DFT results

rev-vdW-DF2 run on CH3C-precovered Ir(111) (5.8 CH3C per nm²) with adsorbed CHOH, surface cell area 1.03 nm² finished: q_ads (Bader) = -0.16 e, ΔΦ_ads = 0.09 eV, highest harmonic wavenumber of the adsorbate = 3207 cm-1
r²SCAN with HSE06 band edges run on YAl3N4 [No. 8], Br replacing N, chemically ordered alloy, 2a site, 4 Al neighbors, mean bond length 2.02 Å, elemental reservoirs (remark: a lower state may be missing; not converged with the cell's size; not checked against measurements) finished: energy of defect formation with the Fermi level at the gap centre = 0.23 eV, lowest-formation-energy charge state at midgap = 2 e
HISS run on C at the Si site near the SiO2/polar 4H-SiC interfaces, model no. 3, SiO2/4H-SiC interface #1 (Si-face, (0001)), 4.7 Å on the amorphous SiO2 side, bonded to 4 O (remark: one site in one model; shallow levels aren't counted) finished: equilibrium defect charge for any Fermi-level position in the band gap of 4H-SiC = 0.00 e
LAK on r²SCAN+rVV10 geometries run on hexagonal WSe2 (2H, P63/mmc) with 6.25% O occupancy of the Se site (2.0×10²¹ O atoms/cm³), bulk layered structure, periodically repeated neutral impurities, r2SCAN+rVV10 lattice of the pure host, spin-orbit coupling not included (remark: not checked against measurements) finished: shift caused by doping in the lowest of the levels split from the top of the valence band = -0.709 eV, SW of the lowest VBM sublevel = 8 %, doping-induced shift of the second-lowest VBM-derived level = 0.171 eV, spectral weight (SW) of the second lowest of the levels split from the top of the valence band = 85 %
r²SCAN+rVV10 run on layered hexagonal BeO doped with 50 cat% Mg, held flat, 0 GPa, Be24Mg24O48 quasirandom supercell, single configuration (remark: not checked against measurements) finished: lattice constant a = 3.097 angstrom, cell length c = 4.416 angstrom
rev-vdW-DF2 run on (111) face of bare aluminum, ordered monolayer of the phosphonic acid C7H9O3P (R-PO(OH)2 → RPO3H* + ½ H2, R = benzyl), 2-molecule cell, 4.15 molecules/nm² finished: average number of bonds anchoring the adsorbate to the surface = 2 per molecule, mean d(O_mol–Al_surf) = 1.95 angstrom
r2SCAN meta-GGA run on Hf [No. 194], tensile loading in the [10-10] direction, uniaxial stress state (remark: not checked against measurements; approximate; only a few wavevectors were tested) finished: Cauchy stress at the first lattice instability (soft-phonon type) = 8.23 GPa, relative elongation ΔL/L0 at the first loss of stability = 6.3 %
r²SCAN + one-dimensional multiphonon theory with HSE06 coupling run on HfZrO4 [No. 7], vacancy–Ga defect pair (V_O–Ga_Hf), on the O sublattice with 2 Hf and 1 Zr neighbours, average bond length 2.11 Å, total magnetization 1 μB for q = +2 and 0 μB for q = +1 (remark: one charge would lose its carrier to a band; the host also self-traps holes; from an extrapolated curve; such values missed their lab check badly, and real capture can be far faster) finished: direct nonradiative multiphonon hole capture cross section at T = 300 K, initial charge state +1 = 2.6e-22 cm²